Calculated properties

Task: estimate the DFT-PBEsol result for TaMoN2 in P-6m2.
Answer: mean atomic volume 10.2 A^3/atom

Task: estimate the SevenNet-l3i5 (machine-learned potential) result for VWCN in Pmm2 (remark: without LO-TO splitting).
Answer: ω_max(Γ) 727 cm-1

Q: What does DFT-PBE give for LaTiGa4 in P6/mmm (remark: doubtful: it includes the strain energy of another functional's geometry)?
A: The enthalpy of formation is -0.45 eV per atom.

Task: estimate the DFT-PBE result for TiSiC2 in P3m1 (remark: doubtful).
Answer: average electron effective mass 0.93 m_0

Q: What does DFT (LDA) give for LaCr2B6 in Immm (on the lattice of ThCr2B6)?
A: The mean density of states in a window of roughly ±0.2 eV centred on EF is 0.455 states/eV per atom.

Task: estimate the PET-OMAD-S (machine-learned potential) result for K4ZnSbAs in R3m.
Answer: mean atomic volume 38.5 A^3/atom

Q: What does PBE+U give for CsKMnO3 in Cmcm?
A: The largest on-site spin moment is 3.020 μ_B.

Task: estimate the PET-MAD-S 1.6 (machine-learned potential) result for Pb2SeTe in R-3m (+2% biaxial strain in the (0001) plane).
Answer: mean atomic volume 32.9 A^3/atom

Task: estimate the DFT-PBEsol result for Ca2STe in P-6m2.
Answer: lowest Γ-point phonon frequency excluding acoustic modes (imaginary reported as negative) 68.59 cm-1

Q: What does PET-OMat-S (machine-learned potential) give for TaNbC in P3m1?
A: The enthalpy of formation is -0.57 eV per atom.

Q: What does DFT-PBEsol give for hexagonal GaP ((0001) biaxial strain, ε = +1.5%)?
A: The lowest Γ-point phonon frequency excluding acoustic modes (imaginary reported as negative) is 74.84 cm-1.

Q: What does DFT-PBEsol give for NbCu in P-6m2?
A: The enthalpy of formation is 0.24 eV per atom.

Task: estimate the DFT-PBE result for Fe3Pt2 in P4/mmm.
Answer: enthalpy of formation -0.17 eV per atom

Task: estimate the GW (G₀W₀@PBE) result for ScAlN2 in P3m1 (at a pressure of 3 GPa).
Answer: theoretical E_gap 4.05 eV

Task: estimate the DFT-PBE result for ZrMoO5 in Pm (-0.5% biaxial strain in the (010) plane).
Answer: hole effective mass (harmonic mean over directions) 1.976 m_0, energy difference ΔE with respect to the unstrained lattice 0.821 meV per atom and mean in-plane stress (negative in compression) -1.511 GPa

Q: What does DFT-PBE give for MgCdTe2 in P3m1 (remark: doubtful)?
A: The static relative permittivity is 9.7.

Q: What does DFT-PBE give for ScAgOS in I-4m2?
A: The enthalpy of formation is -1.39 eV per atom.

Task: estimate the DFT-PBEsol result for IrBi2 in P21/c.
Answer: average Bi-site bond length (4 nearest neighbors) 2.814 Å

Q: What does PBE+D3(BJ) give for BiTaSe4 in P-6m2?
A: The mean atomic volume is 24.2 A^3/atom.

Task: estimate the DFT (LDA) result for Na2TaNbO6 in P4/mmm.
Answer: mean atomic volume 12.0 A^3/atom

Q: What does DFT-PBEsol give for BaSrZr2O6 in P4/mmm ((001) in-plane biaxial strain of +3.6%, no out-of-plane cell relaxation)?
A: The average electron effective mass is 0.52 m_0.

Q: What does DFT-PBEsol give for NiAg in Cmmm?
A: The enthalpy of formation is 0.32 eV per atom.

Task: estimate the DFT-PBE result for LiC in Immm ((001) in-plane biaxial strain of +2%, no out-of-plane cell relaxation).
Answer: average electron effective mass 0.62 m_0

Q: What does PBE+U give for GdIr9Ge2 in I41/amd?
A: The mean atomic volume is 16.2 A^3/atom.